Calculated properties

a-Co–Hf–Si–B (73 at.% Co, 6 at.% Hf, 5 at.% Si and 16 at.% B) | DFT (r2SCAN) (remark: a learned potential made the glass) | density ρ 8.961 g/cm^3 | average CN 12.1 | bond length averaged over all bonds 2.461 angstrom | energy of formation -0.0619 eV atom⁻¹
melt-quenched amorphous Hf0.51La0.49Ox | DFT (r2SCAN) (remark: a learned potential made the glass) | ε_s 22.8
melt-quenched amorphous Al-Zr-Hf-O-N (cation ratio Al:Zr:Hf = 49:31:20, N/(N+O) = 0.28) | r2SCAN with HSE06's shift (remark: a learned potential made the glass) | theoretical optical band gap (Tauc) 3.87 eV | n (λ = 633 nm) 2.134
melt-quenched amorphous Si-Sc-Y-O-N (cation ratio Si:Sc:Y = 65:29:6, N/(N+O) = 0.06) | hybrid DFT (HSE06) (remark: a learned potential made the glass) | theoretical bandgap energy with band tails included 4.93 eV
melt-quenched amorphous Ge–Si–Te (38 at.% Ge, 27 at.% Si and 35 at.% Te) | r2SCAN with HSE06's shift (remark: a learned potential made the glass) | n (λ = 1550 nm) 4.211
melt-quenched amorphous indium zinc oxide (In0.7Zn0.3O1.35) | r2SCAN with HSE06's shift (remark: a learned potential made the glass) | n (λ = 633 nm) 2.178
melt-quenched amorphous BAlOx (B:Al = 60:40) | DFT (r2SCAN) (remark: a learned potential made the glass) | ε_s 5.29
melt-quenched amorphous Al0.65Zr0.23Hf0.06La0.06Ox | DFT (r2SCAN) (remark: a learned potential made the glass) | ε_s 13.7